Computed values

NaCu<sub>2</sub>S<sub>2</sub> (P-3m1) | DFT-r2SCAN | formation energy from the elements -0.6 eV/atom
TaSe<sub>2</sub> (P6<sub>3</sub>/mmc) | DFT-PBE | calculated density 7.53 g cm⁻³ | decomposition energy ΔE<sub>d</sub> (compound minus competing phases) -69 meV per atom | crystal binding energy relative to isolated atoms 5.28 eV/atom | total DOS at the Fermi energy 0.90 per eV per atom [observed: density 8.66 g/cm³ (2H)]
UNiSi (Pnma) | DFT-r2SCAN | volume 17 Å^3/atom
CaBiO<sub>2</sub>Cl (P2<sub>1</sub>/m) | r2SCAN+rVV10 | calculated density 5.42 g cm⁻³ | crystal binding energy relative to isolated atoms 4.62 eV/atom